Crystal	Symmetry	System	Theory	⁶⁷Zn electric quadrupole coupling e²qQ/h [MHz]	net unpaired spin inside the atomic Voronoi polyhedron [electrons]
wurtzite ZnO	P63mc	In on Zn's site next to a vacancy of Zn, charge 0, spin 1/2, about C1 symmetry, nucleus: Zn with 4 O at 1.96 to 1.98 Å, 4.8 Å from the atom with the most spin	DD-PBE0 on HSE06 geometries	-2.59	0.001